Computed values

With transition-state theory on ωB97M-V//r²SCAN+rVV10, we obtain for the reaction O-H* + Hf(NMe2)4 → O-Hf(NMe2)3* + HNMe2 (Hf(NMe2)4 = tetrakis(dimethylamido)hafnium) at a full inhibitor layer of phenylphosphonic acid (bound by PhPO3H2 + OH* → PC6H5O3* + H* + H2O; 3.3 per nm²) on a-HfO2 (6.7 OH/nm²) (1.19 nm² periodic slab, gas held at 10 Pa) (remark: not checked against measurements; a lower path may exist; a surface atom is drawn up, over an unknown barrier; one patch of a glass that a learned potential made; with estimated vibrations) a common logarithm of the net per-site reaction rate in s⁻¹ at 150 °C, competition from other reactions ignored of -23.4, a common logarithm of the net per-site reaction rate in s⁻¹ at 250 °C, competition from other reactions ignored of -20.0 and a common logarithm of the net per-site reaction rate in s⁻¹ at 350 °C, competition from other reactions ignored of -17.6. Calculations on the reaction Si-H* + MoCl5 → Si-MoCl4* + HCl on Si-H/NH-terminated β-Si3N4(0001) (6.0 and 6.0 nm⁻², respectively) (1.50 nm² periodic slab, gas held at 10 Pa) with transition-state theory on HSE06-D3(BJ)//r²SCAN+rVV10 (remark: r2SCAN+rVV10 missed its lab check on sticking probabilities; an approximate top, which may be no true saddle; includes a rearrangement of the surface; the adsorbed molecule has a nearly broken bond) yield a common logarithm of the net per-site reaction rate in s⁻¹ at 150 °C, competition from other reactions ignored of -9.3, a common logarithm of the net per-site reaction rate in s⁻¹ at 250 °C, competition from other reactions ignored of -5.0, a common logarithm of the net per-site reaction rate in s⁻¹ at 350 °C, competition from other reactions ignored of -2.5 and a common logarithm of the net per-site reaction rate in s⁻¹ at 450 °C, competition from other reactions ignored of -2.0. Calculations on the reaction [C4H9S]* + Ru(EtCp)2 → EtCp* + [C4H9S]Ru(EtCp) (Ru(EtCp)2 = bis(ethylcyclopentadienyl)ruthenium) at a full inhibitor layer of butanethiol (bound by BuSH → C4H9S* + H*; 0.7 per nm²) on dried amorphous SiO2, with strained, exposed Si and 1.4 free OH per nm² (1.45 nm² cell, gas at 10 Pa) with transition-state theory on r²SCAN+rVV10 (remark: not checked against measurements; from a constrained structure, not a true saddle; one patch of a glass that a learned potential made; the slab has a lower form; with estimated vibrations) yield a common logarithm of the net per-site reaction rate in s⁻¹ at 150 °C, competition from other reactions ignored of -30.6, a common logarithm of the net per-site reaction rate in s⁻¹ at 250 °C, competition from other reactions ignored of -25.4 and a common logarithm of the net per-site reaction rate in s⁻¹ at 350 °C, competition from other reactions ignored of -21.8. With transition-state theory on optB88-vdW//r²SCAN+rVV10, we obtain for the reaction [C2H5S]* + Mo(CO)6 → [C2H5S]Mo(CO)5* + CO at a full inhibitor layer of ethanethiol (bound by EtSH → C2H5S* + ½ H2; 5.9 per nm²), less one molecule per cell, on Mo (110), bare (1.54 nm² periodic slab, gas held at 10 Pa) (remark: not checked against measurements; from a constrained structure, not a true saddle; the separated products may be too high; with estimated vibrations) a common logarithm of the net per-site reaction rate in s⁻¹ at 150 °C, competition from other reactions ignored of -12.7, a common logarithm of the net per-site reaction rate in s⁻¹ at 250 °C, competition from other reactions ignored of -11.0 and a common logarithm of the net per-site reaction rate in s⁻¹ at 350 °C, competition from other reactions ignored of -9.8. Calculations on the reaction RuCp2 → Ru(C5H5)* + C5H5* (RuCp2 = bis(cyclopentadienyl)ruthenium) on amorphous InGaZnO4 with 6.9 OH per nm² (1.16 nm² cell, gas at 10 Pa) with transition-state theory on r²SCAN+rVV10 (remark: this method missed its lab check on sticking probabilities; one patch of a glass that a learned potential made; other bonds change too; the product can fall back, so it assumes a further step that takes 1 s; the saddle may be that of another motion; the slab has a lower form; with estimated vibrations) yield a common logarithm of the net per-site reaction rate in s⁻¹ at 150 °C, competition from other reactions ignored of -25.5, a common logarithm of the net per-site reaction rate in s⁻¹ at 250 °C, competition from other reactions ignored of -23.3, a common logarithm of the net per-site reaction rate in s⁻¹ at 350 °C, competition from other reactions ignored of -21.7 and a common logarithm of the net per-site reaction rate in s⁻¹ at 450 °C, competition from other reactions ignored of -20.6. Calculations on the reaction O-H* + HfCl4 → O-HfCl3* + HCl at a full inhibitor layer of butanethiol (bound by BuSH + OH* → C4H9S* + H2O; 5.8 per nm²), less one molecule per cell, on hydroxylated (0001) face of hexagonal La2O3 at an areal OH density of 10.0 nm⁻² (1.20 nm² periodic slab, gas held at 10 Pa) with transition-state theory on rev-vdW-DF2//r²SCAN+rVV10 (remark: not checked against measurements; from a constrained structure, not a true saddle; the separated products may be too high; the slab has a lower form; the surface has many forms, and lower ones may exist; the true top may be higher; with estimated vibrations) yield a common logarithm of the net per-site reaction rate in s⁻¹ at 150 °C, competition from other reactions ignored of -3.7, a common logarithm of the net per-site reaction rate in s⁻¹ at 250 °C, competition from other reactions ignored of -3.0 and a common logarithm of the net per-site reaction rate in s⁻¹ at 350 °C, competition from other reactions ignored of -2.6. With transition-state theory on r²SCAN+rVV10, we obtain for the reaction MoCl5 → MoCl4* + Cl* at a full inhibitor layer of ethanethiol (bound by EtSH → C2H5S* + ½ H2; 5.0 per nm²), less one molecule per cell, on clean TiN(100) (1.78 nm² periodic slab, gas held at 10 Pa) (remark: not checked against measurements; from a constrained structure, not a true saddle; the product can fall back, so it assumes a further step that takes 1 s; with estimated vibrations) a common logarithm of the net per-site reaction rate in s⁻¹ at 250 °C, competition from other reactions ignored of -2.5, a common logarithm of the net per-site reaction rate in s⁻¹ at 400 °C, competition from other reactions ignored of -1.8 and a common logarithm of the net per-site reaction rate in s⁻¹ at 550 °C, competition from other reactions ignored of -1.4. With transition-state theory on r²SCAN+rVV10, we obtain for the reaction Si-H* + Mo(PhEt)2 → Si-Mo(PhEt)(PhEt·H)* (Mo(PhEt)2 = bis(ethylbenzene)molybdenum) on H-passivated 4H-SiC(0001) with one H atom per top-layer Si (0.98 nm² periodic slab, gas held at 10 Pa) (remark: this method missed its lab check on sticking probabilities; a higher saddle may lie on the way; a lower path may exist; a structure isn't fully relaxed; crowded by its periodic images; on the hexagonally stacked one of this polytype's two terraces; other bonds change too; the product can fall back, so it assumes a further step that takes 1 s; with estimated vibrations) a common logarithm of the net per-site reaction rate in s⁻¹ at 150 °C, competition from other reactions ignored of -42.3, a common logarithm of the net per-site reaction rate in s⁻¹ at 250 °C, competition from other reactions ignored of -36.8, a common logarithm of the net per-site reaction rate in s⁻¹ at 350 °C, competition from other reactions ignored of -33.1 and a common logarithm of the net per-site reaction rate in s⁻¹ at 450 °C, competition from other reactions ignored of -30.4. Calculations on the reaction Zr(NMe2)4 → Zr(NMe2)4* (between the inhibitors; Zr(NMe2)4 = tetrakis(dimethylamido)zirconium) at a full inhibitor layer of butanethiol (bound by BuSH + OH* → C4H9S* + H2O; 3.0 per nm²), less one molecule per cell, on hydroxylated m-ZrO2(-111) with 4.5 bridging OH/nm² (1.33 nm² periodic slab, gas held at 10 Pa) with transition-state theory on optB88-vdW//r²SCAN+rVV10 (remark: not checked against measurements; a lower path may exist; from a constrained structure, not a true saddle; the product can fall back, so it assumes a further step that takes 1 s; the top may be a constrained point on the way into the layer; with estimated vibrations) yield a common logarithm of the net per-site reaction rate in s⁻¹ at 150 °C, competition from other reactions ignored of 0.5, a common logarithm of the net per-site reaction rate in s⁻¹ at 250 °C, competition from other reactions ignored of -3.6 and a common logarithm of the net per-site reaction rate in s⁻¹ at 350 °C, competition from other reactions ignored of -6.5. With transition-state theory on optB88-vdW//r²SCAN+rVV10, we obtain for the reaction O-H* + MoCl5 → O-MoCl4* + HCl at a full inhibitor layer of (dimethylamino)trimethylsilane (bound by SiMe3(NMe2) + H* → SiC3H9* + C2H7N; 3.3 per nm²), less one molecule per cell, on Si0.5Ge0.5(100) surface in which each Si–Ge dimer has OH on Si and H on Ge, with the OH alternating between the two sides of the row (1.22 nm² periodic slab, gas held at 10 Pa) (remark: not checked against measurements; an electron may have moved between the precursor and the surface; one random arrangement of the alloy; with estimated vibrations) a common logarithm of the net per-site reaction rate in s⁻¹ at 250 °C, competition from other reactions ignored of 2.3, a common logarithm of the net per-site reaction rate in s⁻¹ at 400 °C, competition from other reactions ignored of 1.6 and a common logarithm of the net per-site reaction rate in s⁻¹ at 550 °C, competition from other reactions ignored of 1.2. Calculations on the reaction HfCp(NMe2)3 → C11H22HfN3* + H* (by C-H scission; HfCp(NMe2)3 = (cyclopentadienyl)tris(dimethylamido)hafnium) on bare WC(0001), W-terminated (0.88 nm² periodic slab, gas held at 10 Pa) with transition-state theory on optB88-vdW//r²SCAN+rVV10 (remark: r2SCAN+rVV10 missed its lab check on sticking probabilities; crowded by its periodic images) yield a common logarithm of the net per-site reaction rate in s⁻¹ at 150 °C, competition from other reactions ignored of 4.1, a common logarithm of the net per-site reaction rate in s⁻¹ at 250 °C, competition from other reactions ignored of 4.1, a common logarithm of the net per-site reaction rate in s⁻¹ at 350 °C, competition from other reactions ignored of 4.0 and a common logarithm of the net per-site reaction rate in s⁻¹ at 450 °C, competition from other reactions ignored of 4.0. Calculations on the reaction Al(iBu)3 → Al(iBu)2* + iBu* (Al(iBu)3 = triisobutylaluminium) at a full inhibitor layer of aniline (bound by aniline → C6H6N* + ½ H2; 1.9 per nm²) on bare Ru(0001) (1.57 nm² cell, gas at 10 Pa) with transition-state theory on rev-vdW-DF2//r²SCAN+rVV10 (remark: not checked against measurements; an unconfirmed saddle; the product can fall back, so it assumes a further step that takes 1 s; with estimated vibrations) yield a common logarithm of the net per-site reaction rate in s⁻¹ at 150 °C, competition from other reactions ignored of -9.6, a common logarithm of the net per-site reaction rate in s⁻¹ at 250 °C, competition from other reactions ignored of -7.7 and a common logarithm of the net per-site reaction rate in s⁻¹ at 350 °C, competition from other reactions ignored of -7.4. With transition-state theory on optB88-vdW//r²SCAN+rVV10, we obtain for the reaction Ru(EtCp)(dmpd) → C14H19Ru* + H* (by C-H scission; Ru(EtCp)(dmpd) = (2,4-dimethylpentadienyl)(ethylcyclopentadienyl)ruthenium) on a-WO3 surface (4.1 OH nm⁻²) representing the native oxide of tungsten (1.46 nm² periodic slab, gas held at 10 Pa) (remark: r2SCAN+rVV10 missed its lab check on sticking probabilities; a by-product's leaving isn't counted; an upper limit; from a constrained structure, not a true saddle; its electronic state is in doubt; one patch of a glass that a learned potential made; the product can fall back, so it assumes a further step that takes 1 s; with estimated vibrations) a common logarithm of the net per-site reaction rate in s⁻¹ at 150 °C, competition from other reactions ignored of -14.6, a common logarithm of the net per-site reaction rate in s⁻¹ at 250 °C, competition from other reactions ignored of -14.6, a common logarithm of the net per-site reaction rate in s⁻¹ at 350 °C, competition from other reactions ignored of -14.6 and a common logarithm of the net per-site reaction rate in s⁻¹ at 450 °C, competition from other reactions ignored of -14.6. Calculations on the reaction Si-H* + MoCl5 → Si-MoCl4* + HCl on Si(110) at 1 ML H coverage (one H on every top-layer Si) (1.25 nm² periodic slab, gas held at 10 Pa) with transition-state theory on rev-vdW-DF2//r²SCAN+rVV10 (remark: this method missed its lab check on sticking probabilities; a spin crossing wasn't calculated) yield a common logarithm of the net per-site reaction rate in s⁻¹ at 150 °C, competition from other reactions ignored of -8.4, a common logarithm of the net per-site reaction rate in s⁻¹ at 250 °C, competition from other reactions ignored of -6.3, a common logarithm of the net per-site reaction rate in s⁻¹ at 350 °C, competition from other reactions ignored of -4.9 and a common logarithm of the net per-site reaction rate in s⁻¹ at 450 °C, competition from other reactions ignored of -3.9. With transition-state theory on optB88-vdW//r²SCAN+rVV10, we obtain for the reaction Ru(EtCp)2 → C14H17Ru* + H* (by C-H scission; Ru(EtCp)2 = bis(ethylcyclopentadienyl)ruthenium) at a full inhibitor layer of butanethiol (bound by BuSH → C4H9S* + H*; 4.4 per nm²) on clean NiSi(010) (Pnma setting, b the shortest axis) (1.13 nm² periodic slab, gas held at 10 Pa) (remark: not checked against measurements; a surface atom is drawn up, over an unknown barrier; from a constrained structure, not a true saddle; the final products' energy is unknown; the slab has a lower form; with estimated vibrations) a common logarithm of the net per-site reaction rate in s⁻¹ at 150 °C, competition from other reactions ignored of -36.5, a common logarithm of the net per-site reaction rate in s⁻¹ at 250 °C, competition from other reactions ignored of -29.8 and a common logarithm of the net per-site reaction rate in s⁻¹ at 350 °C, competition from other reactions ignored of -25.2. With transition-state theory on rev-vdW-DF2//r²SCAN+rVV10, we obtain for the reaction C4H9O3P* + H* → C4H10 + O3P* at a full inhibitor layer of butylphosphonic acid (bound by BuPO3H2 → PC4H10O3* + H*; 2.8 per nm²) on native oxide of Co metal (wurtzite CoO(0001) model, 5.7 bridging OH groups per nm²) (cell footprint 1.40 nm²) (remark: r2SCAN+rVV10 missed its lab check on layers' densities and losses; a product that is written as adsorbed lies loose; other bonds change too; the loss may only thin the layer; this method nearly closes the oxide's gap) a common logarithm of the net per-site reaction rate in s⁻¹ at 150 °C, competition from other reactions ignored of -18.7, a common logarithm of the net per-site reaction rate in s⁻¹ at 250 °C, competition from other reactions ignored of -12.5, a common logarithm of the net per-site reaction rate in s⁻¹ at 350 °C, competition from other reactions ignored of -8.3 and a common logarithm of the net per-site reaction rate in s⁻¹ at 450 °C, competition from other reactions ignored of -5.2. Calculations on the reaction O-[C5H10F3Si]* + MoO2Cl2 → O-MoO2Cl* + [C5H10F3Si]Cl at a full inhibitor layer of (dimethylamino)dimethyl(3,3,3-trifluoropropyl)silane (bound by SiMe2(C2H4CF3)(NMe2) + H* → SiC5H10F3* + C2H7N; 1.8 per nm²), less one molecule per cell, on a-Al2O3 (7.2 OH/nm²) (1.11 nm² periodic slab, gas held at 10 Pa) with transition-state theory on HSE06-D3(BJ)//r²SCAN+rVV10 (remark: not checked against measurements; one patch of a glass that a learned potential made; the slab has a lower form; with estimated vibrations) yield a common logarithm of the net per-site reaction rate in s⁻¹ at 250 °C, competition from other reactions ignored of -3.1, a common logarithm of the net per-site reaction rate in s⁻¹ at 400 °C, competition from other reactions ignored of -1.0 and a common logarithm of the net per-site reaction rate in s⁻¹ at 550 °C, competition from other reactions ignored of -0.9. With transition-state theory on optB88-vdW//r²SCAN+rVV10, we obtain for the reaction [C5H7O2]* + Ru(PhEt)(Et-chd) → [C5H7O2]Ru(PhEt)* + Et-chd (Ru(PhEt)(Et-chd) = (1-ethyl-1,4-cyclohexadiene)(ethylbenzene)ruthenium) at a full inhibitor layer of acetylacetone (enol) (bound by Hacac → C5H7O2* + ½ H2; 2.7 per nm²) on bare Cu(111) (1.48 nm² cell, gas at 10 Pa) (remark: not checked against measurements; from a constrained structure, not a true saddle; the true top may be higher; with estimated vibrations) a common logarithm of the net per-site reaction rate in s⁻¹ at 150 °C, competition from other reactions ignored of -7.2, a common logarithm of the net per-site reaction rate in s⁻¹ at 250 °C, competition from other reactions ignored of -5.7 and a common logarithm of the net per-site reaction rate in s⁻¹ at 350 °C, competition from other reactions ignored of -4.7. Calculations on the reaction [Cl]* + Hf(NMe2)4 → NMe2* + [Cl]Hf(NMe2)3 (Hf(NMe2)4 = tetrakis(dimethylamido)hafnium) at a full inhibitor layer of dichlorodimethylsilane (bound by SiMe2Cl2 → SiC2H6* + 2 Cl*; 2.0 per nm²) on bare W(110) (1.48 nm² cell, gas at 10 Pa) with transition-state theory on rev-vdW-DF2//r²SCAN+rVV10 (remark: not checked against measurements; from a constrained structure, not a true saddle; with estimated vibrations) yield a common logarithm of the net per-site reaction rate in s⁻¹ at 150 °C, competition from other reactions ignored of -9.5, a common logarithm of the net per-site reaction rate in s⁻¹ at 250 °C, competition from other reactions ignored of -9.0 and a common logarithm of the net per-site reaction rate in s⁻¹ at 350 °C, competition from other reactions ignored of -8.6. With transition-state theory on rev-vdW-DF2//r²SCAN+rVV10, we obtain for the reaction O-H* + Ru(tmm)(CO)3 → O-Ru(CO)3(tmm·H)* (Ru(tmm)(CO)3 = tricarbonyl(trimethylenemethane)ruthenium) at a full inhibitor layer of butylphosphonic acid (bound by BuPO3H2 + OH* → PC4H10O3* + H2O; 3.8 per nm²), less one molecule per cell, on model Ru native oxide: disordered RuO2 overlayer on Ru(0001), 3.8 OH per nm² (1.57 nm² periodic slab, gas held at 10 Pa) (remark: not checked against measurements; a surface atom is drawn up, over an unknown barrier; from a constrained structure, not a true saddle; its electronic state is in doubt; one patch of a glass that a learned potential made; the final products' energy is unknown; the reference layer relaxed to a lower form; with estimated vibrations) a common logarithm of the net per-site reaction rate in s⁻¹ at 150 °C, competition from other reactions ignored of -37.8, a common logarithm of the net per-site reaction rate in s⁻¹ at 250 °C, competition from other reactions ignored of -30.8 and a common logarithm of the net per-site reaction rate in s⁻¹ at 350 °C, competition from other reactions ignored of -26.0. With transition-state theory on rev-vdW-DF2//r²SCAN+rVV10, we obtain for the reaction MoF6 → MoF4* + F* + F* on Ta (110), bare (1.23 nm² periodic slab, gas held at 10 Pa) (remark: this method missed its lab check on sticking probabilities; a structure isn't fully relaxed; an upper limit; its electronic state is in doubt; no saddle was found; other bonds change too; the adsorbed molecule has a nearly broken bond) a common logarithm of the net per-site reaction rate in s⁻¹ at 150 °C, competition from other reactions ignored of 4.2, a common logarithm of the net per-site reaction rate in s⁻¹ at 250 °C, competition from other reactions ignored of 4.2, a common logarithm of the net per-site reaction rate in s⁻¹ at 350 °C, competition from other reactions ignored of 4.2 and a common logarithm of the net per-site reaction rate in s⁻¹ at 450 °C, competition from other reactions ignored of 4.1. Calculations on the reaction HfCl4 → HfCl3* + Cl* at a full inhibitor layer of acetic acid (bound by AcOH → C2H3O2* + ½ H2; 5.2 per nm²) on bare TaN(100) (cubic, distorted) (1.54 nm² periodic slab, gas held at 10 Pa) with transition-state theory on optB88-vdW//r²SCAN+rVV10 (remark: not checked against measurements; its electronic state is in doubt; the ideal slab's distortion is peculiar to this cell; the product can fall back, so it assumes a further step that takes 1 s; with estimated vibrations) yield a common logarithm of the net per-site reaction rate in s⁻¹ at 150 °C, competition from other reactions ignored of -29.7, a common logarithm of the net per-site reaction rate in s⁻¹ at 250 °C, competition from other reactions ignored of -26.8 and a common logarithm of the net per-site reaction rate in s⁻¹ at 350 °C, competition from other reactions ignored of -24.7. With transition-state theory on rev-vdW-DF2//r²SCAN+rVV10, we obtain for the reaction O-H* + Ru(EtCp)2 → O-Ru(EtCp)* + EtCpH (Ru(EtCp)2 = bis(ethylcyclopentadienyl)ruthenium) on hydroxylated wurtzite ZnO(0001), with 5.6 bridging OH per nm² (1.08 nm² cell, gas at 10 Pa) (remark: this method missed its lab check on sticking probabilities; a higher saddle may lie on the way; the polar slab has an unscreened field) a common logarithm of the net per-site reaction rate in s⁻¹ at 150 °C, competition from other reactions ignored of -12.7, a common logarithm of the net per-site reaction rate in s⁻¹ at 250 °C, competition from other reactions ignored of -10.4, a common logarithm of the net per-site reaction rate in s⁻¹ at 350 °C, competition from other reactions ignored of -9.0 and a common logarithm of the net per-site reaction rate in s⁻¹ at 450 °C, competition from other reactions ignored of -7.9. Calculations on the reaction MoO2Cl2 → MoO2Cl* + Cl* at a full inhibitor layer of pyridine (bound by pyridine → C5H4N* + ½ H2; 4.2 per nm²) on bare Pt(111) (1.67 nm² cell, gas at 10 Pa) with transition-state theory on r²SCAN+rVV10 (remark: not checked against measurements; from a constrained structure, not a true saddle; the adsorbed precursor is ionized, so this holds only at about one per cell; the inhibitors move aside, over an unknown barrier; the product can fall back, so it assumes a further step that takes 1 s; the top may be a constrained point on the way into the layer; with estimated vibrations) yield a common logarithm of the net per-site reaction rate in s⁻¹ at 250 °C, competition from other reactions ignored of -5.1, a common logarithm of the net per-site reaction rate in s⁻¹ at 400 °C, competition from other reactions ignored of -6.9 and a common logarithm of the net per-site reaction rate in s⁻¹ at 550 °C, competition from other reactions ignored of -7.9.